Computed values

N on C's site with added H near the interface of nitrided SiO2 on the polar faces of 4H-SiC, nitrided SiO<sub>2</sub>/4H-SiC interface 1 (Si face, (0001)), 1.4 Å into the 4H-SiC by HSE06 (remark: one site in one model; shallow levels aren't counted; its depth differs with its charge) → favored charge state with the Fermi energy at the 4H-SiC VBM 2 e, q at E<sub>F</sub> = E<sub>CBM</sub> (4H-SiC) 0.00 e